[r2SCAN] Cu2SnSSe2 in No. 36: heat of formation = -0.35 eV per atom
[PBEsol] Rb2LaAgI6 in No. 164: heat of formation = -1.41 eV per atom
[LDA] V6C3N in R3 (remark: doubtful: it includes the strain energy of another functional's geometry): heat of formation = -0.75 eV per atom
[rVV10] Mo3S3Se2Te in P3m1: heat of formation = -0.68 eV per atom
[PET-OMat-S (machine-learned potential)] TiGaSb in No. 129: heat of formation = -0.32 eV per atom
[SevenNet-0 (machine-learned potential)] GdY5Ag4Al2 in No. 139: heat of formation = -0.38 eV per atom
[vdW-DF3-opt1] ZnSc2GeN4 in No. 82: heat of formation = -1.09 eV per atom
[HSE06] Sr2CaZn in P4mm (remark: doubtful: it includes the strain energy of another functional's geometry): heat of formation = -0.05 eV per atom
[LDA] CsPbBiCl6 in No. 149 (remark: doubtful: it relaxed to a cell whose proportions differ from the given one's by over 8%): heat of formation = -1.41 eV per atom
[PBEsol] NaK4NBr2 in No. 166: heat of formation = -0.63 eV per atom
[r2SCAN] Ba2Sb2O5 in P21/c: heat of formation = -2.22 eV per atom
[SCAN+rVV10] V5NbC2N4 in Amm2 (remark: doubtful: it includes the strain energy of another functional's geometry): heat of formation = -0.87 eV per atom
[LDA] MoCu3 in No. 47 (remark: doubtful: it includes the strain energy of another functional's geometry): heat of formation = 0.24 eV per atom
[r2SCAN] CaAl2SiSn in No. 156: heat of formation = -0.29 eV per atom
[r2SCAN+D4] Ag2P2O7 in No. 12: heat of formation = -1.58 eV per atom
[SCAN] LaYGaGe in No. 38: heat of formation = -0.86 eV per atom
[r2SCAN+rVV10] Co2GeS4 in No. 121: heat of formation = -0.54 eV per atom
[r2SCAN] Hf8AlPb3 in P422: heat of formation = -0.14 eV per atom
[PBEsol] LaNiPtGa in No. 160: heat of formation = -0.74 eV per atom
[PBEsol] InAuZrCl6 in P3m1: heat of formation = -1.18 eV per atom
[HSE06] CoSnCl5F in No. 1 (remark: doubtful: it includes the strain energy of another functional's geometry): heat of formation = -1.22 eV per atom
[HSE06] W2Ru5Cu in No. 38 (remark: doubtful: it includes the strain energy of another functional's geometry): heat of formation = 0.00 eV per atom
[r2SCAN] BaRuFeO6 in No. 149 (remark: doubtful): heat of formation = -1.67 eV per atom
[HSE06] Ga2Al3BN2As4 in No. 8: heat of formation = -0.24 eV per atom
[r2SCAN] HgCdSTe in P3m1: heat of formation = -0.43 eV per atom
[rev-vdW-DF2] ordered MoGe0.5Si1.5 in No. 38: heat of formation = -0.29 eV per atom
[r2SCAN+rVV10] La4Al4SeS in C2/m: heat of formation = -1.27 eV per atom
[r2SCAN+D3(BJ)] Ba4SbTe2Cl in I4/mmm: heat of formation = -2.03 eV per atom
[TPSS] ordered PbS0.75Te0.25 in No. 38 (remark: doubtful: it includes the strain energy of another functional's geometry): heat of formation = -0.50 eV per atom
[r2SCAN] Y2AsBi in No. 129: heat of formation = -1.01 eV per atom
[r2SCAN] ZnHg5S2Te4 in No. 156: heat of formation = -0.23 eV per atom
[PBEsol] RbLiSe in P4/nmm: heat of formation = -1.20 eV per atom